Simulation summary

* silver lithium fluoride Ag5LiF6 (P-3m1, no. 164), under biaxial strain of -3% in the (0001) plane: PBE perpendicular strain ε_⊥ along the (0001) normal 2.502 %
* Nb3Te4 (P63/m), +0.5% biaxial strain in the (0001) plane: PBE perpendicular strain ε_⊥ along the (0001) normal -0.384 %
* h-BN (P63/mmc), +1.5% biaxial strain in the (0001) plane: rev-vdW-DF2 perpendicular strain ε_⊥ along the (0001) normal 0.249 %
* wurtzite ZnS (P6_3mc, no. 186), under biaxial strain of +1% in the (0001) plane: PBE perpendicular strain ε_⊥ along the (0001) normal -0.568 %
* PdIr (R-3m), -2.4% biaxial strain in the (0001) plane: PBEsol perpendicular strain ε_⊥ along the (0001) normal 1.779 %
* W3MoSe8 (P-6m2), -3% biaxial strain in the (0001) plane: PBE+D3(BJ) perpendicular strain ε_⊥ along the (0001) normal 1.226 %
* ordered InTe0.5Se0.5 (P-6m2, no. 187), under biaxial strain of +1.5% in the (0001) plane: r2SCAN+D3(BJ) perpendicular strain ε_⊥ along the (0001) normal -1.024 %
* lutetium niobium selenide LuNbSe4 (P-6m2, no. 187), under biaxial strain of -0.5% in the (0001) plane: PBE+D3(BJ) perpendicular strain ε_⊥ along the (0001) normal 0.360 %